First-principles data

We ran HSEsol on rhombohedral Bi$_3$ScO$_6$ [R3, no. 146] and found that its calculated band gap is 3.27 eV.

When Cu2GaAlO4 [P-3m1] (+3% biaxial strain in the (0001) plane) is calculated with GGA-PBEsol, the energy relative to the unstrained cell is 16.03 meV/atom and the mean in-plane stress, positive in tension is 8.274 GPa.

We ran PET-MAD-S 1.6 (machine-learned potential) on trigonal HfSiC$_2$ [P3m1, no. 156] (biaxial ε$_∥$ = -1%, (11$\bar{2}$0) plane) and found that its volume is 12.9 Å³/atom.

When layered hexagonal ScN (uniaxially strained by -3% along [0001], zero transverse strain) is calculated with PET-MAD-S 1.6 (machine-learned potential), the energy relative to the unstrained cell is 15.50 meV/atom and the uniaxial stress, positive in tension is -13.19 GPa.

We ran GFN1-xTB (tight binding) on trigonal In$_3$TlAs$_4$ [P3m1, no. 156] (remark: without LO-TO splitting) and found that its highest zone-center phonon frequency is 235 cm-1.

We ran DFT-LDA on trigonal BiSn$_5$Cu$_3$Au$_3$ [P3m1, no. 156] (remark: doubtful: it includes the strain energy of another functional's geometry) and found that its formation energy is -0.12 eV/atom.

When tetragonal Zr$_2$BaPbO$_6$ [P4/mmm, no. 123] (+2% [100] uniaxial strain) is calculated with r²SCAN, the volume is 14.8 Å³/atom.

We ran GGA-PBEsol on cubic AlMo$_4$Se$_8$ [F$\bar{4}$3m, no. 216] and found that its density of states within about 0.4 eV of the Fermi level is 0.378 states/eV per atom, its spin polarisation near the Fermi level is -22.41 % and its largest spin moment on one atom is 0.199 μB.